compound	symmetry	theory	remark	formation energy per atom [eV/atom]	experiment
SrPtO3	Cmcm	DFT (LDA)	doubtful: it includes the strain energy of another functional's geometry	-1.89	-
TaW5Mo	Fmm2	DFT (LDA)	doubtful: it includes the strain energy of another functional's geometry	-0.03	-
MgAu2SiSe4	I-42m	DFT-PBEsol	-	-0.35	-
Co2CuPtTi2Si6	Pm	MACE-MPA-0 (machine-learned potential)	doubtful: the cell's symmetry or starting geometry may have kept it from a lower structure	-0.32	-
double perovskite LiLa2TaO6	-	MACE-MPA-0 (machine-learned potential)	-	-3.30	-
LuInPbCl6	P312	DFT-HSE06	-	-1.69	-
In2Al4N5As	P3m1	MACE-MPA-0 (machine-learned potential)	-	-0.67	-
SrCu2SiS4	P-421m	PET-OMat-S (machine-learned potential)	-	-0.59	-
BaSr4SnS6	C2/m	DFT-PBEsol	-	-1.87	-
Ti5Mo3C2N2	C2	DFT-HSE06	doubtful: it includes the strain energy of another functional's geometry	-0.80	-
HfSnSi2O8	I-4m2	DFT (LDA)	doubtful: it includes the strain energy of another functional's geometry	-2.98	-
GeIn2Te4	R-3m	SCAN+rVV10	doubtful: it includes the strain energy of another functional's geometry	-0.21	-
Zn3CdHg2S6	P1	MACE-MPA-0 (machine-learned potential)	-	-0.55	-
Cs3Fe2NiF9	C2	PBE+U	-	-2.74	-
CoGeO3	Cmcm	vdW-DF-cx	not the ground state; doubtful: it includes the strain energy of another functional's geometry	-1.25	-
Ta8Ru3In	P4/mmm	DFT-HSE06	-	-0.23	-
Lu3Rh2Pt	P4/mmm	PET-OMAD-S (machine-learned potential)	-	-1.00	-
AgBa2Fe2N3	Cc	SCAN+rVV10	doubtful: it includes the strain energy of another functional's geometry	-0.58	-
CuInTe2	Pm	rev-vdW-DF2	-	-0.09	CuInTe2 (I-42d): formation enthalpy -107.1 kJ/mol
Sr2Ag2MgO2Se2	I4/mmm	DFT-PBEsol	-	-1.71	-
Ti2FeNi9	P4/mmm	DFT-HSE06	-	-0.33	-
C9H4ClN3S2	P21/c	rVV10	-	0.03	-
ZrW2HfC4	C2/m	DFT-r2SCAN	-	-0.56	-
La3FeO6	Cmc21	PBE+U	-	-3.37	-
Mo2RhNi	P4/mmm	RPA@r²SCAN	-	-0.03	-
Sc3Hf2N4	R-3m	PET-OMAD-S (machine-learned potential)	-	-1.88	-
Ag2TiCl6	R-3	DFT-r2SCAN	doubtful: it includes the strain energy of another functional's geometry	-1.29	-
Rh3NiGa2	P-3m1	DFT-r2SCAN	-	-0.54	-
Ru6Ge2Si	P-62m	PET-OMat-S (machine-learned potential)	-	-0.09	-
Ni6PtPd	Cm	DFT-HSE06	doubtful: it includes the strain energy of another functional's geometry	-0.21	-
InScB2N4	I-42m	RPA@r²SCAN	-	-0.43	-
Nb2Mo5	C2/m	r²SCAN-L	doubtful: it includes the strain energy of another functional's geometry	-0.10	-